{"compound": "cleavage of the In–O bond by aqueous HF2⁻ in the InF2(H2O)-OIn(OH)2(H2O) cluster model of In2O3", "system": "3 further explicit waters, etchant at 1 mol/L, a path on which the metal first binds the new group", "method": "ωB97M-V/SMD//B3LYP-D4", "remark": "this method missed its lab check; in ωB97M-V/SMD it lies below a neighboring minimum, so is no barrier from that side; includes the metal's uptake of water; the metal may hold too few waters; forms with a further bridge, which can be much lower, were left out", "Gibbs energy of the third transition state relative to the separated reactants (2 H transfers, 25 °C) [kJ/mol]": -62.2}